Simulation summary

## Ba2Se3 in P-1, (001) surface, 19.5 Å film
r²SCAN results
nearest-neighbor distance averaged over all atoms: 2.930 Å
film thickness t from the outermost nuclear positions: 17.41 Å
separation of the closest pair of atoms: 2.464 Å

## tetragonal MnGa3 (100) in P42/mnm, 15.4 Å thick
PBEsol results
nearest-neighbor distance averaged over all atoms: 2.396 Å
film thickness t from the outermost nuclear positions: 13.79 Å
separation of the closest pair of atoms: 2.240 Å

## rhombohedral Y4PdCu2Zn (11-20) in R-3m, 4.9 Å thick
r²SCAN results
nearest-neighbor distance averaged over all atoms: 2.761 Å
film thickness t from the outermost nuclear positions: 2.596 Å
separation of the closest pair of atoms: 2.729 Å

## MnAu3 in I4/mmm, (100) surface, 8.0 Å film
PBEsol results
nearest-neighbor distance averaged over all atoms: 2.791 Å
film thickness t from the outermost nuclear positions: 6.005 Å
separation of the closest pair of atoms: 2.775 Å

## NbPt3Al2 in P4/mmm, (101) surface, 13.7 Å film
r²SCAN results
nearest-neighbor distance averaged over all atoms: 2.613 Å
film thickness t from the outermost nuclear positions: 13.14 Å
separation of the closest pair of atoms: 2.531 Å

## orthorhombic TiIn2 (100) in Cmmm, 8.5 Å thick
r²SCAN results
nearest-neighbor distance averaged over all atoms: 2.936 Å
film thickness t from the outermost nuclear positions: 7.921 Å
separation of the closest pair of atoms: 2.833 Å

## tetragonal Y2Au2Bi (101) in P4/mbm, 10.3 Å thick
r²SCAN results
nearest-neighbor distance averaged over all atoms: 2.886 Å
film thickness t from the outermost nuclear positions: 9.263 Å
separation of the closest pair of atoms: 2.787 Å

## orthorhombic BaCu2Al (010) in Pmmn, 3.5 Å thick
r²SCAN results
nearest-neighbor distance averaged over all atoms: 2.590 Å
film thickness t from the outermost nuclear positions: 2.329 Å
separation of the closest pair of atoms: 2.329 Å

## CoCu2 in P2/m, (001) surface, 6.2 Å film
r²SCAN results
nearest-neighbor distance averaged over all atoms: 2.446 Å
film thickness t from the outermost nuclear positions: 4.176 Å
separation of the closest pair of atoms: 2.446 Å

## rhombohedral Ge3Si6C (11-20) in R3m, 3.7 Å thick
PBEsol results
nearest-neighbor distance averaged over all atoms: 2.184 Å
film thickness t from the outermost nuclear positions: 2.809 Å
separation of the closest pair of atoms: 1.828 Å

## distorted perovskite CaHfS3 (100), 10.4 Å thick
HSE06 results
nearest-neighbor distance averaged over all atoms: 2.516 Å
film thickness t from the outermost nuclear positions: 9.313 Å
separation of the closest pair of atoms: 2.341 Å

## monoclinic Pd3Ag8 (001) in C2/m, 9.8 Å thick
r²SCAN results
nearest-neighbor distance averaged over all atoms: 2.802 Å
film thickness t from the outermost nuclear positions: 8.917 Å
separation of the closest pair of atoms: 2.783 Å

## rhombohedral Ti2Pt3Cu3 (10-10) in R32, 10.1 Å thick
r²SCAN results
nearest-neighbor distance averaged over all atoms: 2.520 Å
film thickness t from the outermost nuclear positions: 8.710 Å
separation of the closest pair of atoms: 2.468 Å

## PtAu5 in Cmmm, (010) surface, 17.9 Å film
r²SCAN results
nearest-neighbor distance averaged over all atoms: 2.842 Å
film thickness t from the outermost nuclear positions: 15.96 Å
separation of the closest pair of atoms: 2.824 Å

## K2CdSnS4 in I-42m, (001) surface, 10.1 Å film
HSE06 results
nearest-neighbor distance averaged over all atoms: 2.613 Å
film thickness t from the outermost nuclear positions: 9.478 Å
separation of the closest pair of atoms: 2.367 Å

## orthorhombic Ti5Co6Zn (001) in Immm, 6.2 Å thick
PBEsol results
nearest-neighbor distance averaged over all atoms: 2.427 Å
film thickness t from the outermost nuclear positions: 4.371 Å
separation of the closest pair of atoms: 2.357 Å

## Y3ScAg2 in P4/mmm, (101) surface, 10.2 Å film
r²SCAN results
nearest-neighbor distance averaged over all atoms: 3.100 Å
film thickness t from the outermost nuclear positions: 8.799 Å
separation of the closest pair of atoms: 2.965 Å

## tetragonal Sc2Pt2In (101) in P4/mbm, 12.1 Å thick
r²SCAN results
nearest-neighbor distance averaged over all atoms: 2.696 Å
film thickness t from the outermost nuclear positions: 11.38 Å
separation of the closest pair of atoms: 2.548 Å

## Cu2Sn3 in P63/mmc, (0001) surface, 6.3 Å film
r²SCAN results
nearest-neighbor distance averaged over all atoms: 2.654 Å
film thickness t from the outermost nuclear positions: 4.430 Å
separation of the closest pair of atoms: 2.552 Å

## Eu2CN2Cl2 in C2/m, (100) surface, 14.2 Å film
PBEsol results
nearest-neighbor distance averaged over all atoms: 2.031 Å
film thickness t from the outermost nuclear positions: 12.15 Å
separation of the closest pair of atoms: 1.235 Å

## full-Heusler TiMn2Al (110), 6.2 Å thick
r²SCAN results
remark: doubtful
nearest-neighbor distance averaged over all atoms: 2.584 Å
film thickness t from the outermost nuclear positions: 4.465 Å
separation of the closest pair of atoms: 2.562 Å

## monoclinic Hf5TiMo2C4N4 in C2
r²SCAN results
remark: doubtful: the cells may differ in a second way, such as a distortion that only some of them made, so their differences needn't come from the stated change
nearest-neighbor distance averaged over all atoms: 2.184 Å

## Ag2Sn, film with its surfaces parallel to the (100) planes, roughly 7 Å in thickness, outermost Sn sites occupied by Zr
PBEsol results
nearest-neighbor distance averaged over all atoms: 2.822 Å
distance between the outermost atomic planes: 5.040 Å
nearest-neighbour separation between a substitutional atom and the host film: 2.830 Å

## tetragonal Cu2InFeSe4 (100) in I-42m, 8.5 Å thick
r²SCAN results
nearest-neighbor distance averaged over all atoms: 2.388 Å
film thickness t from the outermost nuclear positions: 8.134 Å
separation of the closest pair of atoms: 2.288 Å

## monoclinic Fe2Pt4Pd3 (001) in C2/m, 15.4 Å thick
PBEsol results
nearest-neighbor distance averaged over all atoms: 2.670 Å
film thickness t from the outermost nuclear positions: 14.41 Å
separation of the closest pair of atoms: 2.629 Å

## tetragonal HfNi8 (100) in I4/mmm, 7.6 Å thick
PBEsol results
nearest-neighbor distance averaged over all atoms: 2.399 Å
film thickness t from the outermost nuclear positions: 6.215 Å
separation of the closest pair of atoms: 2.347 Å

## trigonal Ga3N2P (11-20) in P3m1, 10.2 Å thick
r²SCAN results
nearest-neighbor distance averaged over all atoms: 1.983 Å
film thickness t from the outermost nuclear positions: 9.896 Å
separation of the closest pair of atoms: 1.843 Å

## monoclinic CsHgBrI2 (110) in P21/m, 10.2 Å thick
HSE06 results
nearest-neighbor distance averaged over all atoms: 2.880 Å
film thickness t from the outermost nuclear positions: 8.735 Å
separation of the closest pair of atoms: 2.582 Å

## hexagonal MgScGa (10-10) in P63/mmc, 8.2 Å thick
r²SCAN results
nearest-neighbor distance averaged over all atoms: 2.803 Å
film thickness t from the outermost nuclear positions: 6.970 Å
separation of the closest pair of atoms: 2.747 Å

## monoclinic PtInF6 in C2/m, ultrathin sheet, 2 monolayers
r2SCAN+D3(BJ) results
nearest-neighbor distance averaged over all atoms: 1.999 Å
distance between the outermost atomic planes: 6.636 Å
mean interlayer d-spacing: 4.107 Å

## hexagonal Zr3Ir2PdAl3 (10-10) in P-62m, 18.5 Å thick
r²SCAN results
nearest-neighbor distance averaged over all atoms: 2.642 Å
film thickness t from the outermost nuclear positions: 17.00 Å
separation of the closest pair of atoms: 2.549 Å

## La4Zn2In in R-3m, (10-11) surface, 8.9 Å film
r²SCAN results
nearest-neighbor distance averaged over all atoms: 3.050 Å
film thickness t from the outermost nuclear positions: 7.564 Å
separation of the closest pair of atoms: 2.957 Å